Computed values

| compound | symmetry | system | method | remark | result |
|---|---|---|---|---|---|
| m-zirconium dioxide | - | carbon–magnesium defect pair (C_O–Mg_Zr), charge +1, spin 1/2, on the O site with 3 Zr at a mean 2.09 Å, about C1 symmetry, nucleus: C with 2 O at 1.36 to 1.40 Å, 1 Mg at 2.10 Å and 1 Zr at 2.36 Å, part of the defect and with the most spin | PBEsol on HSE06 geometries | this charge is never the stable one | isotropic HFCC for ¹³C 53.5 MHz; ¹³C anisotropic hyperfine parameter b (A∥ = a + 2b) 54.6 MHz; N↑ − N↓ in the atom's Voronoi cell 0.486 electrons |
| carbon (C) | Fd-3m, #227 | magnesium–oxygen defect pair (Mg_C–O_C), charge -1, spin 1/2, about Cs symmetry, nucleus: C with 4 C at 1.50 to 1.56 Å, 1.5 Å from the atom with the most spin | HSE | - | isotropic HFCC for ¹³C -22.5 MHz; ¹³C anisotropic hyperfine parameter b (A∥ = a + 2b) -0.75 MHz; N↑ − N↓ in the atom's Voronoi cell -0.008 electrons; s contribution to the site's PAW-sphere spin magnetisation -0.004 electrons; local p-channel spin population (PAW-sphere projection) -0.017 electrons |
| 4H-silicon carbide | - | fluorine-for-carbon substitution adjacent to a vanadium-for-silicon substitution, 4H polytype, charge +1, spin 3/2, on the hexagonal site of C and the quasi-cubic site of Si, about C1 symmetry, nucleus: C with 3 Si at 1.85 to 1.86 Å and 1 V at 2.03 Å, 2.03 Å from the atom with the most spin | PBEsol on HSE06 geometries | this charge is never the stable one; a state with opposed spins is lower; the ground state is unsure | isotropic HFCC for ¹³C -9.35 MHz; ¹³C anisotropic hyperfine parameter b (A∥ = a + 2b) 0.27 MHz; N↑ − N↓ in the atom's Voronoi cell 0.000 electrons |
| sapphire (aluminum oxide) | - | carbon–copper defect pair (C_O–Cu_i), charge +1, spin 1, about C1 symmetry, nucleus: C with 1 Cu at 1.89 Å and 4 Al at 1.97 to 2.11 Å, part of the defect and with the most spin | DD-PBE0 on HSE06 geometries | - | isotropic HFCC for ¹³C 29.5 MHz; ¹³C anisotropic hyperfine parameter b (A∥ = a + 2b) 26.5 MHz; N↑ − N↓ in the atom's Voronoi cell 0.912 electrons |
| 2H-aluminum nitride | - | carbon–magnesium defect pair (C_N–Mg_Al), charge 0, spin 1, about Cs symmetry, nucleus: C with 3 Al at 1.95 to 2.03 Å and 1 Mg at 2.24 Å, part of the defect and with the most spin | HSE | the ground state is unsure | isotropic HFCC for ¹³C 19.6 MHz; ¹³C anisotropic hyperfine parameter b (A∥ = a + 2b) -30.7 MHz; N↑ − N↓ in the atom's Voronoi cell 1.313 electrons; s contribution to the site's PAW-sphere spin magnetisation 0.029 electrons; local p-channel spin population (PAW-sphere projection) 0.677 electrons |